DFT results

1. trigonal Pt₃Ge₂ (space group P3̄m1, no. 164), constrained to the Rh₃Ge₂ lattice: HSE density of states within about 0.2 eV of the Fermi energy 0.467 states/eV per atom
2. tetragonal BaCd₂AuZn (space group I4mm, no. 107), constrained to the BaMg₂AuZn lattice: HISS density of states within about 0.2 eV of the Fermi energy 0.510 states/eV per atom
3. rhombohedral Fe₅Ni₃ (space group R32, no. 155): GGA-PBEsol density of states within about 0.2 eV of the Fermi energy 0.982 states/eV per atom, spin polarization around the Fermi energy -66.79 %, G_VRH 60.29 GPa, aggregate Young's modulus Y (VRH) 164.3 GPa, C11 279.2 GPa, C12 143.0 GPa
4. orthorhombic CoPdSi₂ (space group Pmc2₁, no. 26): r²SCAN+rVV10 density of states within about 0.2 eV of the Fermi energy 0.260 states/eV per atom
5. rhombohedral In₃Te₄ (space group R3̄m, no. 166), biaxially strained by +1% in the (0001) plane, cell otherwise fixed: DFT-LDA density of states within about 0.2 eV of the Fermi energy 0.244 states/eV per atom, energy relative to the unstrained structure 2.032 meV per atom, average in-plane normal stress (+ tensile, − compressive) 1.071 GPa
6. hexagonal TiPtSi (space group P6₃mc, no. 186): r²SCAN-L density of states within about 0.2 eV of the Fermi energy 0.340 states/eV per atom
7. rhombohedral NbMo₄ (space group R3̄m, no. 166), constrained to the VMo₄ lattice: DFT-LDA density of states within about 0.2 eV of the Fermi energy 0.497 states/eV per atom
8. tetragonal Mo₂Cu (space group I4/mmm, no. 139): r²SCAN density of states within about 0.2 eV of the Fermi energy 1.025 states/eV per atom, average Fermi velocity 2.815 10⁵ m/s, Drude plasma energy ħω_p averaged over directions 4.850 eV, in-plane Drude plasma frequency 4.910 eV, c-axis Drude plasma frequency 4.727 eV, (ρλ)_avg over directions 7.998 10⁻¹⁶ Ω m²
9. tetragonal NbFePt₂ (space group P4/mmm, no. 123), constrained to the NbZnPt₂ lattice: MS-B86bl density of states within about 0.2 eV of the Fermi energy 0.697 states/eV per atom, average Fermi velocity 2.743 10⁵ m/s, spin polarization around the Fermi energy -0.96 %, maximum local spin moment 2.238 μB
10. Ta2W2Mo (space group I4mm): r²SCAN density of states within about 0.2 eV of the Fermi energy 0.493 states/eV per atom, Drude plasma energy ħω_p averaged over directions 6.932 eV, in-plane Drude plasma frequency 7.291 eV, c-axis Drude plasma frequency 6.152 eV, (ρλ)_avg over directions 8.935 10⁻¹⁶ Ω m², resistivity–mean free path product in the basal plane 8.012 10⁻¹⁶ Ω m²
11. tetragonal CuRh₂Pt (space group I4̄m2, no. 119): GGA-PBEsol density of states within about 0.2 eV of the Fermi energy 0.935 states/eV per atom, average Fermi velocity 3.073 10⁵ m/s, G_VRH 111.7 GPa, aggregate Young's modulus Y (VRH) 293.3 GPa, C11 362.3 GPa, C12 224.4 GPa
12. rhombohedral LaFeAl₄Ge₂ (space group R3̄m, no. 166): optPBE-vdW density of states within about 0.2 eV of the Fermi energy 0.599 states/eV per atom
13. tetragonal SrNiSn₂Si (space group I4mm, no. 107): optB86b-vdW density of states within about 0.2 eV of the Fermi energy 0.313 states/eV per atom
14. tetragonal SrAg₂Ga₂ (space group I4/mmm, no. 139): AM05 density of states within about 0.2 eV of the Fermi energy 0.475 states/eV per atom
15. hexagonal WH (space group P6₃/mmc, no. 194): HSE density of states within about 0.2 eV of the Fermi energy 0.254 states/eV per atom, average Fermi velocity 4.757 10⁵ m/s
16. bcc Mo, [001] axis strained uniaxially by -3%: HSE12s density of states within about 0.2 eV of the Fermi energy 0.456 states/eV per atom, average Fermi velocity 9.608 10⁵ m/s
17. tetragonal Ag₂CuRu (space group I4̄m2, no. 119): WC density of states within about 0.2 eV of the Fermi energy 1.060 states/eV per atom, average Fermi velocity 2.170 10⁵ m/s, spin polarization around the Fermi energy -58.72 %, maximum local spin moment 1.389 μB
18. orthorhombic HfZrB₂ (space group Amm2, no. 38): DFT-LDA density of states within about 0.2 eV of the Fermi energy 0.681 states/eV per atom, average Fermi velocity 3.746 10⁵ m/s
19. tetragonal Zr₂As (space group P4/nmm, no. 129): HSE density of states within about 0.2 eV of the Fermi energy 0.477 states/eV per atom
20. trigonal TaMoSe₂Te₂ (space group P3m1, no. 156), -0.8% biaxial strain parallel to (0001): BEEF-vdW density of states within about 0.2 eV of the Fermi energy 0.500 states/eV per atom, energy relative to the unstrained structure 1.805 meV per atom, average in-plane normal stress (+ tensile, − compressive) -1.275 GPa
21. tetragonal Rh₂PtInB (space group P4/mmm, no. 123): DFT-LDA (remark: doubtful: the average over energy may be far from the value at the Fermi level itself, and can even change the other way) density of states within about 0.2 eV of the Fermi energy 0.190 states/eV per atom
22. Ni2InSn (space group Cmcm): DFT-LDA density of states within about 0.2 eV of the Fermi energy 0.294 states/eV per atom
23. InGa3AsSb3 (space group Cm): optB86b-vdW density of states within about 0.2 eV of the Fermi energy 0.409 states/eV per atom
24. NbTi3N4 (space group Pmmm): r²SCAN density of states within about 0.2 eV of the Fermi energy 0.399 states/eV per atom
25. PdSb2 (space group Fm-3m): WC density of states within about 0.2 eV of the Fermi energy 0.323 states/eV per atom, average Fermi velocity 7.003 10⁵ m/s
26. InAlPSb (space group R3m), -3.6% biaxial strain in the (0001) plane: HSE density of states within about 0.2 eV of the Fermi energy 0.054 states/eV per atom
27. hexagonal ScNiGe (space group P6̄2m, no. 189): GGA-PBEsol density of states within about 0.2 eV of the Fermi energy 0.580 states/eV per atom, G_VRH 75.70 GPa, aggregate Young's modulus Y (VRH) 191.6 GPa, C11 220.7 GPa, C12 76.48 GPa, C13 102.8 GPa
28. tetragonal TaAl₃ (space group P4/mmm, no. 123): OFR2 density of states within about 0.2 eV of the Fermi energy 0.392 states/eV per atom, average Fermi velocity 6.186 10⁵ m/s
29. tetragonal Y₂Al (space group I4/mcm, no. 140), constrained to the Y₂Ga lattice: optB86b-vdW density of states within about 0.2 eV of the Fermi energy 1.490 states/eV per atom
30. trigonal Ti₄CN₃ (space group P3̄m1, no. 164): HISS density of states within about 0.2 eV of the Fermi energy 0.236 states/eV per atom
31. tetragonal Ti₄IrAu (space group P4/mmm, no. 123): optB88-vdW (remark: doubtful: the average over energy may be far from the value at the Fermi level itself, and can even change the other way) density of states within about 0.2 eV of the Fermi energy 0.519 states/eV per atom
32. IrNiCuAl3 (space group P4mm): r²SCAN density of states within about 0.2 eV of the Fermi energy 0.211 states/eV per atom